Calculated properties

We ran rev-vdW-DF2 on Br in place of one Si atom 5.0 Å below the Ni/Si-terminated NiSi(010) surface (axes b < a < c) and found that its signed vertical distance of Br above the clean slab's top atoms is -4.90 Å, its off-center displacement of Br is 0.14 Å, its d_min(Br–Ni) is 2.33 Å, its net Bader charge of Br is -0.31 e and its largest host-lattice atomic displacement u_max is 0.24 Å.
We ran ωB97X-D3(BJ) on gaseous GaMe2(NH3)⁻ (singlet, in loosely held pieces, anion of: amminedimethylgallium) and found that its zero-point energy is 2.838 eV.
When the aqueous cleavage of the Si-C bond of Si(OH)3-CH=CH2 (a cluster model of a low-k film, as made or after a plasma) by water (3 further explicit waters, in pure water, an alternative to the lowest path found, direct path with no adduct) is calculated with r2SCAN-D4/SMD//B3LYP-D4 (remark: this method missed its lab check), the ΔG‡ at 25 °C (maximum rise in G from the reactants or any prior minimum) is 139.8 kJ mol⁻¹.
When a free-standing (001) film of 6 cation layers cut from polar orthorhombic (Pca21) HfO2 (polar axis c, with 2 × (O replaced by NH) on each face per 26 Å² cell, faces named by its polarization as cut) is calculated with HSE06 on r2SCAN+rVV10 geometries (remark: not checked against measurements), the E(parent bulk) − E(monoclinic P21/c bulk) is 72.4 meV per cation.
When Co/Si-terminated CoSi(100) with adsorbed PH3 is calculated with detailed balance with unit sticking on RPBE//rev-vdW-DF2 (remark: the same calculation in rev-vdW-DF2 missed its lab check on binding energies), the log10(k_des/s⁻¹) at 200 °C is 4.8, the log10(k_des/s⁻¹) at 300 °C is 6.7 and the log10(k_des/s⁻¹) at 400 °C is 8.0.
When the reactant complex of the gas-phase oxygen transfer Ir(EtCp) + N2O → IrO(EtCp) + N2 (triplet) is calculated with PW6B95-D3(BJ)//ωB97X-D3(BJ) (remark: not checked against measurements; strong spin-orbit coupling is left out), the ΔH(298 K) relative to separated reactants is -132.0 kJ mol⁻¹.
We ran ωB97M-V//ωB97X-D3(BJ) on gaseous C4H5N2 (SMILES C[N+]1=[C-][N]C=C1) (remark: not checked against measurements) and found that its adiabatic electron affinity (AEA) is 1.79 eV.
When a surface Al atom (bonded to 6 Al, and to Cl of the adsorbate; 0.3 Å above the adsorbate-free surface's top heavy atom) beside the adsorbed product of the step MoCl5 → MoCl4* + Cl* on bare Al(111) (coverage 0.91 per nm²) is calculated with r2SCAN on r2SCAN+rVV10 geometries (remark: the product may have lower forms), the atoms-in-molecules (AIM) charge on Al in the ground state is 0.84 e and the Bader atomic charge q(Al) in the core-hole final state, hole charge counted is -0.42 e.
We ran PBEsol ΔSCF on r2SCAN+rVV10 geometries on a surface Si atom (bonded to 3 Si, and to C of the adsorbate; level with the adsorbate-free surface's top heavy atom) beside reacted C2H4 (turned into C2H5 (with H from the slab, on Si)) on Si(100)-(2×1):H with H–Si–Si–H dimers (coverage 0.85 per nm²) (remark: other products may be lower) and found that its Si 2p3/2 core ionization energy (relative to the vacuum level of the surface with no adsorbate, calibrated using one experimental peak) is 104.16 eV and its Si 2p3/2 binding energy shift relative to the substrate peak is 0.17 eV.
When the xenon–hafnium neutral-atom pair in isolation (lowest electronic state found, positive if the Hf end is positive) is calculated with scalar-relativistic r2SCAN, the dipole at 0.9 Å internuclear separation is -3.94 D, the dipole at 1 Å internuclear separation is -3.17 D, the dipole at 1.1 Å internuclear separation is -2.11 D, the dipole at 1.2 Å internuclear separation is -1.29 D, the dipole at 1.3 Å internuclear separation is -1.03 D and the dipole at 1.4 Å internuclear separation is -0.40 D.
When the reaction Si-OH + H2O → Si-OH + H2O of one molecule with one Si-OH bond in a-SiO2 (1 OH per 6 Si, Si36O75H6 supercell) (at one 1.62 Å bond picked for a low product, with the attacked Si bonded to 4 O, and the leaving O to 1 H and 1 Si at an angle of 116° to the bond) is calculated with r2SCAN+rVV10 (remark: not checked against measurements; the glass is a bond-switching model), the energy of the pre-reaction complex relative to the gas-phase molecule and the bare glass is -0.09 eV.
We ran RPBE//rev-vdW-DF2 on CH3CCH adsorbed on Mo(321) (remark: the same calculation in rev-vdW-DF2 missed its lab check on binding energies) and found that its harmonic-oscillator adsorption free energy at 10 Pa, 200 °C is -1.53 eV, its harmonic-oscillator adsorption free energy at 10 Pa, 300 °C is -1.26 eV and its harmonic-oscillator adsorption free energy at 10 Pa, 400 °C is -1.00 eV.